Computed values

| Compound | Space group | System | Theory | Result |
|---|---|---|---|---|
| cubic TiPtSi | F4̄3m, no. 216 | - | MACE-MPA-0 (machine-learned potential) | lowest Γ-point phonon frequency excluding acoustic modes (imaginary reported as negative) 244.6 cm^-1 |
| trigonal CdZnSeTe | P3m1, no. 156 | +0.8% strain applied along the [112̄0] axis | HSE06@PBE | computed band gap 1.53 eV |